When the dissociation of adsorbed HCHO into adsorbed HCO and H on the Ru(0001) surface precovered with 1.9 MeCp ligands per nm² (simulation cell of 1.59 nm² in the surface plane) is calculated with harmonic transition-state theory on optB88-vdW//rev-vdW-DF2 (remark: the same calculation in rev-vdW-DF2 missed its lab check on clean surfaces' barriers), the log10 of the forward rate constant in s⁻¹ (200 °C) is 11.9, the log10 of the forward rate constant in s⁻¹ (300 °C) is 12.1 and the log10 of the forward rate constant in s⁻¹ (400 °C) is 12.2. When the reaction Rh(acac)3* + H* → Rh(acac)2* + Hacac* on Rh(211) precovered with 10.1 H per nm² (1.78 nm² cell, Hacac: acetylacetone (enol), acac: acetylacetonate) is calculated with harmonic transition-state theory on r2SCAN+rVV10//rev-vdW-DF2 (remark: the same calculation in rev-vdW-DF2 missed its lab check on clean surfaces' barriers; the energy of spin polarization is rev-vdW-DF2's; the barrier may be too low, as DFT didn't follow the whole path; a lower path may have been missed; only an estimate, as no saddle converged; the slab's lower magnetic state isn't used; may be too fast, as any rise to the separated fragments isn't counted), the log10 of the forward rate constant in s⁻¹ (200 °C, per site at unit coverages) is -10.5, the log10 of the forward rate constant in s⁻¹ (300 °C, per site at unit coverages) is -6.4 and the log10 of the forward rate constant in s⁻¹ (400 °C, per site at unit coverages) is -3.4.